DFT results

* tetragonal NpAsTe (P4/nmm, no. 129): HSE06 average DOS within approximately ±0.2 eV of the Fermi level 0.622 states/eV per atom, electron spin polarization in an energy window around E_F 77.09 %, maximum atom-resolved spin moment 3.328 μB
* CuAu5 (C2/m): r²SCAN-L average DOS within approximately ±0.2 eV of the Fermi level 0.278 states/eV per atom
* orthorhombic W2NbCN2 (Amm2, no. 38), -2% [100] uniaxial strain: PBEsol average DOS within approximately ±0.2 eV of the Fermi level 0.307 states/eV per atom, energy relative to the unstrained structure 10.70 meV/atom, applied uniaxial stress (σ > 0 for tension) -16.46 GPa
* Sc2Ag2Cu2CdIn (P-4m2): r2SCAN average DOS within approximately ±0.2 eV of the Fermi level 0.489 states/eV per atom, G_H 34.77 GPa, isotropic Young's modulus in the Voigt–Reuss–Hill (VRH) scheme 93.38 GPa, single-crystal elastic constant C11 164.9 GPa, single-crystal elastic constant C12 42.04 GPa, single-crystal elastic constant C13 89.61 GPa
* cubic AlNiTi6 (Pm-3, no. 200): r2SCAN average DOS within approximately ±0.2 eV of the Fermi level 1.235 states/eV per atom, G_H 34.10 GPa, isotropic Young's modulus in the Voigt–Reuss–Hill (VRH) scheme 93.83 GPa, single-crystal elastic constant C11 204.1 GPa, single-crystal elastic constant C12 86.61 GPa, single-crystal elastic constant C44 23.31 GPa
* Y4SeTe5 (C2/m), on the lattice of Y4STe5: r²SCAN-L average DOS within approximately ±0.2 eV of the Fermi level 0.158 states/eV per atom
* Sr6In2O (Fm-3m), +1% uniaxial strain along [111], other dimensions held: PBEsol average DOS within approximately ±0.2 eV of the Fermi level 1.209 states/eV per atom, energy relative to the unstrained structure 0.579 meV/atom, applied uniaxial stress (σ > 0 for tension) 0.569 GPa
* Ti2CoPd2Si4 (P-3m1): v2-sregTM average DOS within approximately ±0.2 eV of the Fermi level 0.595 states/eV per atom